First-principles data

Q: What does SCAN+rVV10 give for Mn substituting for Ru in Ti3Ru2Fe (P4/mmm) (12.5% Mn) (remark: doubtful: the average over energy may be far from the value at the Fermi level itself, and can even change the other way)?
A: The density of states within about 0.4 eV of the Fermi level is 0.253 states/eV per atom.

Q: What does DFT-PBEsol give for a substitutional P impurity at the As site (PAs) in BaRh₂SnAs (I4mm) (1/5 substitution)?
A: The density of states within about 0.4 eV of the Fermi level is 0.485 states/eV per atom.

Q: What does DFT-HSE06 give for a substitutional Br impurity at the S site (BrS) (6-fold site) in Nb₃S₄ (P6₃/m) (dopant: Br, 4.17%)?
A: The density of states within about 0.4 eV of the Fermi level is 0.283 states/eV per atom.

Task: estimate the DFT-PBEsol result for a neutral Zr-on-In antisite defect (ZrIn) in Zr₂PdCu₃In₂ (P-4m2) (supercell of 32 atoms).
Answer: density of states within about 0.4 eV of the Fermi level 0.413 states/eV per atom

Q: What does PBEsol+SOC give for Ru₄Pt₂CoNiAl₈ (I4/mmm)?
A: The density of states within about 0.4 eV of the Fermi level is 0.388 states/eV per atom, the largest spin moment on one atom is 0.560 μB, the largest orbital moment on one atom, in size is 0.029 μB and the energy of mixing from Ru2PtCoAl4 and Ru2PtNiAl4 in the P4/mmm structure is -1.577 meV/atom.

Q: What does DFT-HSE06 give for Pt substituting for Au in B11 TiAu (P4/nmm) (1 in 16)?
A: The density of states within about 0.4 eV of the Fermi level is 0.398 states/eV per atom.

Q: What does DFT-r2SCAN give for a neutral Ag-on-In antisite (next to 3 Ag, 3 Au, 3 In and 2 Ni) in NiAuAgIn2 (P3m1) (30-atom cell)?
A: The density of states within about 0.4 eV of the Fermi level is 0.469 states/eV per atom.

Task: estimate the DFT-HSE06 result for Y substituting for Pd in delta-Pd2Al3 (P-3m1) (1 in 18).
Answer: density of states within about 0.4 eV of the Fermi level 0.205 states/eV per atom

Task: estimate the AM05 result for a substitutional F impurity at the O site (FO) in infinite-layer SrCuO₂ (P4/mmm) (1/16 substitution).
Answer: density of states within about 0.4 eV of the Fermi level 0.188 states/eV per atom

Task: estimate the HSEsol result for a substitutional As impurity at the Si site (AsSi) (5-fold site) in Ba₂Al₄Si₃Ge (C222) (1/9 substitution).
Answer: density of states within about 0.4 eV of the Fermi level 0.296 states/eV per atom

Task: estimate the r2SCAN+rVV10 result for a substitutional Au impurity at the Cu site (AuCu) (5-fold site) in Sr₂AgCu₃P₄ (C222) (1/9 substitution).
Answer: density of states within about 0.4 eV of the Fermi level 0.328 states/eV per atom

Task: estimate the rMS-RPBEl result for a neutral Y-on-Rh antisite defect (YRh) in Y₂Ir₃Rh (R-3m) (supercell of 24 atoms).
Answer: density of states within about 0.4 eV of the Fermi level 0.789 states/eV per atom

Task: estimate the r2SCAN-L result for a neutral Mo vacancy (14-fold site) in Mo2N (Pmmn) (24-atom cell).
Answer: density of states within about 0.4 eV of the Fermi level 0.521 states/eV per atom

Task: estimate the rev-vdW-DF2 result for Au7Ag5 (C2/m) (remark: doubtful).
Answer: density of states within about 0.4 eV of the Fermi level 0.262 states/eV per atom

Q: What does DFT (LDA) give for Ge substituting for Ni in Ni2B (I4/mcm) (1 in 16)?
A: The density of states within about 0.4 eV of the Fermi level is 0.529 states/eV per atom.

Q: What does DFT-r2SCAN give for a neutral Th-on-Pd antisite defect (ThPd) in Th₂Pd₂In (P4/mbm) (supercell of 30 atoms)?
A: The density of states within about 0.4 eV of the Fermi level is 0.696 states/eV per atom.